DFT results

CoBa<sub>2</sub>N<sub>2</sub> in C2/m, #12; r2SCAN; largest magnetic moment from the spin density integrated over an atomic sphere 1.57 μB
Cu<sub>3</sub>Pt<sub>3</sub>Sc<sub>2</sub> in Pmmm, #47; r2SCAN; real part of the dielectric constant at a wavelength of 633 nm 1.7; Im(ε) at 633 nm 26
RhHgTlF<sub>6</sub> in P312, #149; r2SCAN; conduction-band density-of-states effective mass 3.8 m0; effective conduction band density of states (300 K) 1.8e+20 cm⁻³; energy offset of the second conduction band from the first 0.67 eV; hole effective mass 4.1 m0; m<sub>h</sub>* (DOS) 5.5 m0; effective valence band density of states (300 K) 3.2e+20 cm⁻³
Ba2NiAuN in P4/mmm; r2SCAN; modulus of rigidity 29.4 GPa; Young modulus 76.3 GPa; Poisson's coefficient ν 0.30; mass per unit volume 7.64 g/cc; bulk modulus 60.6 GPa; universal anisotropic index 1.4